Computed values

compound & symmetry & case & theory & remark & heat of formation [eV per atom] & expt. \\
\hline
GaSBr & #31 & - & r2SCAN+D3(BJ) & - & -1.03 & - \\
Cd3ZnO4 & Cmmm & - & MACE-MPA-0 (machine-learned potential) & - & -1.19 & - \\
CrRu6Pd2 & Immm & - & GGA-PBEsol & - & 0.11 & - \\
CrAgCuCs₂Te₄ & #8 & - & SevenNet-0 (machine-learned potential) & - & -0.54 & - \\
Al₂NbHf₃C₂ & #156 & - & GGA-PBEsol & - & -0.70 & - \\
Cu₂Ru₃Ir & #164 & - & MACE-MPA-0 (machine-learned potential) & - & 0.12 & - \\
AlRuCrHf & #216 & - & MACE-MPA-0 (machine-learned potential) & - & -0.40 & - \\
lithium azide (LiN3) & C2/m & - & PET-OMat-S (machine-learned potential) & - & -0.23 & formation enthalpy 10.8 kJ/mol (298 K) \\
LaTa2Fe3 & P4/mmm & - & PET-OMat-S (machine-learned potential) & - & -0.01 & - \\
WO₃ & #60 & - & LDA & doubtful: it includes the strain energy of another functional's geometry & -2.53 & WO3 (monoclinic, P21/c): formation enthalpy -842.7 kJ/mol (298 K) \\
GaV₃N & #63 & - & GGA-PBEsol & - & -0.80 & - \\
W₂S₂SeTe & #8 & 2D form, 1L & r2SCAN+D3(BJ) & - & -0.56 & - \\
Al₄CuCo₂ & #139 & - & MACE-MPA-0 (machine-learned potential) & - & -0.10 & - \\
Ir₂TbB₂ & #70 & - & PET-OMat-S (machine-learned potential) & - & -0.75 & - \\
Zn₅Se₃Te₂ & #160 & - & GGA-PBEsol & - & -0.54 & - \\
AgCoY₄ & #15 & - & rMS-RPBEl & doubtful: it includes the strain energy of another functional's geometry & -0.16 & - \\